Calculated properties

Within r²SCAN, a substitutionally disordered alloy of Ti2Al0.5Ga0.5C [P63/mmc] is found to have a mean nearest-neighbor Ti–Al bond distance of 2.86 Å, a mean nearest-neighbor Ti–Ga bond distance of 2.85 Å, an average Al–Al nearest-neighbor distance of 3.04 Å, a mean nearest-neighbor Al–Ga bond distance of 3.06 Å and an average Ga–Ga nearest-neighbor distance of 3.10 Å.

a monoclinic NaO2Y(001) slab [C2/c] (top layer O, then NaY) was studied in r²SCAN, where its γ_surf equals 0.8 J m⁻².